formula	space group	functional	volume [Å³ per atom]
TiSi2S6	P-31m	r2SCAN meta-GGA	17.3
magnesium indium oxide Mg3In2O6	R3m	HSE06 hybrid DFT	12.7